(101) surface of α-cristobalite SiO₂ with a single-silanol density of 4.9 nm⁻², F atom (in CH3F4W; bonded to W; accepting an H bond from O; one of 4 alike) of the adsorbed product of the step O-WF5* + AlMe3 → O-WMeF4* + AlMe2F (earlier: WF6 binds at O-H and loses F as HF), adsorbate coverage of 0.61 per nm² by HSE06 ΔSCF on r2SCAN+rVV10 geometries (remark: not checked against measurements; the product may have lower forms) → core-level F 1s binding-energy shift (relative to F bonded to W in gaseous WF6) -2.18 eV
HfO₂ (amorphous, 6.7 surface F per nm²), F atom (bonded to Xe, and to Hf of the surface) of intact adsorbed XeF2, adsorbate coverage of 0.84 per nm² by PBEsol ΔSCF on r2SCAN+rVV10 geometries (remark: not checked against measurements; one small patch, and a learned potential made the glass; the surface is metastable, as it has a lower form; at best metastable, as a reacted form is lower; less sure, as electrons probably drifted into a level that the hole pulls down) → core-level F 1s binding-energy shift (relative to F bonded to Xe in gaseous XeF2) 0.23 eV
bare (110)-oriented molybdenum surface, F atom (bonded to 3 Mo of the surface; one of 4 alike) of reacted SF4 (split into S (on Mo) and 4 × F (on Mo)), adsorbate coverage of 0.89 per nm² by RPBE ΔSCF on r2SCAN+rVV10 geometries (remark: not checked against measurements; other products may be lower) → core-level F 1s binding-energy shift (relative to F bonded to S in gaseous SF4, a mean over 4 such atoms, after adding the adsorbate-free surface's work function) -4.62 eV
hydroxylated (010) surface of β-Ga₂O₃ with OH densities of 5.8 nm⁻² (terminal) and 5.8 nm⁻² (bridging), F atom (in F5W; bonded to W) of the adsorbed product of the step O-H* + WF6 → O-WF5* + HF, adsorbate coverage of 0.73 per nm² by HSE06 ΔSCF on r2SCAN+rVV10 geometries (remark: not checked against measurements; the product may have lower forms; less sure, as electrons probably drifted into a level that the hole pulls down) → core-level F 1s binding-energy shift (relative to F bonded to W in gaseous WF6) -3.31 eV
ZnO(10-10) (wurtzite, clean surface), F atom (bonded to 2 Zn of the surface) of the adsorbed product of the step WF6 → WF5* + F*, adsorbate coverage of 0.75 per nm² by HSE06 ΔSCF on r2SCAN+rVV10 geometries (remark: not checked against measurements; the product may have lower forms) → core-level F 1s binding-energy shift (relative to F bonded to W in gaseous WF6) -4.58 eV
alpha-BeO, B–F defect pair (BBe–FO), charge -2, atom: F with 3 Be at 1.54 to 1.73 Å, part of the defect by r2SCAN ΔSCF (remark: such values missed their lab check, which had only other elements) → core-level F 1s binding-energy shift (relative to F on O's site at charge +1) -3.43 eV, initial-state part of the F 1s shift (relative to F on O's site at charge +1) -3.48 eV, final-state (screening) part of the F 1s shift (relative to F on O's site at charge +1) 0.05 eV
hydroxylated monoclinic ZrO2(-111), with 4.5 bridging OH per nm², F atom (bonded to Cl) of intact adsorbed ClF3, coverage 0.75 per nm² by PBEsol ΔSCF on r2SCAN+rVV10 geometries (remark: not checked against measurements; at best metastable, as a reacted form is lower; less sure, as electrons probably drifted into a level that the hole pulls down) → core-level F 1s binding-energy shift (relative to F bonded to Cl in gaseous ClF3, 1.61 Å from its heavy neighbour) -5.91 eV